We ran r2SCAN with HSE06 band edges on Cr_{C} in β-SiC (remark: such peaks were too low in GaN; this method missed its lab check on levels) and found that its vertical emission energy for radiative electron capture by the +2 state is 1.08 eV. When F_{O} in HfZrO₄ (P1̄) (ordered alloy, Wyckoff position 2i with 1 Hf, 2 Zr and 1 O neighbors at an average distance of 2.20 Å) is calculated with r2SCAN with HSE06 band edges + a polaron self-interaction correction (remark: such peaks were too low in GaN; this method missed its lab check on levels), the peak photon energy emitted if hole capture by the 0 charge state is radiative is 4.18 eV. We ran r2SCAN with HSE06 band edges on C_{Cd} in zinc-blende CdS (remark: such peaks were too low in GaN) and found that its vertical emission energy for radiative electron capture by the +2 state is 0.63 eV. When Pᵢ in cubic Sc₂O₃ (Ia3̄) is calculated with r2SCAN with HSE06 band edges (remark: a lower state may be missing; the guest may have taken a host atom's site; such peaks were too low in GaN), the peak photon energy emitted if hole capture by the -3 charge state is radiative is 3.02 eV. We ran r2SCAN with HSE06 band edges on Mo_{Li} in ferroelectric LiNbO₃ (remark: an unsure finite-size correction; such peaks were too low in GaN) and found that its peak photon energy emitted if hole capture by the +4 charge state is radiative is 1.67 eV. When K_{B} in h-BN is calculated with r2SCAN+rVV10 with HSE06 band edges + a polaron self-interaction correction (remark: such peaks were too low in GaN), the vertical emission energy for radiative electron capture by the -1 state is 1.19 eV. We ran r2SCAN+rVV10 with HSE06 band edges on Sn_{As} in monoclinic As₂Te₃ (Wyckoff position 4i, 6-fold coordinated by Te, average bond length 2.87 Å) (remark: a charge may not be stable; such peaks were too low in GaN; this method missed its lab check on levels) and found that its peak photon energy emitted if hole capture by the -1 charge state is radiative is 0.40 eV. When Mo_{Al} in α-AlF₃ is calculated with r2SCAN with HSE06 band edges (remark: such peaks were too low in GaN), the vertical emission energy for radiative electron capture by the +1 state is 4.49 eV. We ran r2SCAN+rVV10 with HSE06 band edges on Cr_{Zn} in sphalerite ZnTe (remark: such peaks were too low in GaN; this method missed its lab check on levels) and found that its peak photon energy emitted if hole capture by the -1 charge state is radiative is 1.15 eV. When zirconium-site vanadium in monoclinic ZrO₂ is calculated with r2SCAN with HSE06 band edges (remark: such peaks were too low in GaN; this method missed its lab check on levels), the peak photon energy emitted if hole capture by the -1 charge state is radiative is 1.91 eV. When interstitial Fe in AlSb (F-43m) is calculated with r2SCAN+rVV10 with HSE06 band edges (remark: a lower state may be missing; such peaks were too low in GaN), the peak photon energy emitted if hole capture by the 0 charge state is radiative is 0.77 eV. We ran r2SCAN with HSE06 band edges on Nᵢ in anatase (TiO₂) (remark: a lower state may be missing; such peaks were too low in GaN) and found that its peak photon energy emitted if hole capture by the -1 charge state is radiative is 0.90 eV.